Formula  Space group  Case  Method  Remark  r²SCAN barrier height E$_{b}$ for dissociative chemisorption of gaseous H$_{2}$ [eV]
Ge$_{5}$Ti$_{6}$  Ibam, orthorhombic  (100) facet  r²SCAN  on (100), with the saddle 0.27 eV below the gas  0.00